Computed values

With r²SCAN+D3(BJ), we obtain for TiPt<sub>2</sub>S<sub>3</sub>Se<sub>3</sub> (P3m1) (-4.5% biaxial strain in (0001), no Poisson relaxation) (remark: without LO-TO splitting) a highest-frequency Γ mode without LO–TO splitting of 382 cm⁻¹.
With r2SCAN, we obtain for GeSi<sub>3</sub>C<sub>3</sub>Sn (Cm) a shortest bond length from Ge to its first coordination sphere of 2.252 angstrom and a longest Ge bond length in the first coordination shell of 2.435 angstrom.
Calculations on K<sub>2</sub>SnTaO<sub>6</sub> (Fm-3m) with SCAN+rVV10 yield a ΔE<sub>f</sub> of -2.30 eV atom⁻¹.
Calculations on Mg2SeTe (P3m1) (-0.5% biaxial strain in the (0001) plane) with PBEsol on HSE06 bands + spin-orbit coupling yield a directionally averaged electron mobility at 300 K of 298.7 cm²/(V s), a directionally averaged electron mobility in the plane of the applied strain at T = 300 K of 295.8 cm²/(V s), a mobility of electrons along the normal to the strained plane at T = 300 K of 304.4 cm²/(V s), a μ<sub>p</sub> at 300 K (isotropic average) of 35.93 cm²/(V s), a hole mobility at 300 K averaged over directions in the strained plane of 52.43 cm²/(V s) and a hole mobility perpendicular to the strained plane at 300 K of 2.915 cm²/(V s).
Calculations on chalcopyrite MgSiP2 (I-42d) (+1.5% shear strain between [100] and [001]) with PBEsol yield an E(ε) − E(0) of 0.722 meV per atom and a shearing stress (τ) of 0.745 GPa.
Calculations on Ba<sub>2</sub>Sr<sub>2</sub>Ca<sub>4</sub>Si<sub>3</sub>Ge (I4mm) with HSE06 (remark: doubtful) yield an effective mass of electrons of 0.31 mₑ.
With PBEsol, we obtain for FeIrCu<sub>2</sub> (P4mm) (remark: not the ground state) a volume per atom of 11.9 Å^3/atom.
Calculations on LiLuS<sub>2</sub> (R-3m) with PBEsol yield a bulk modulus B of 55 GPa.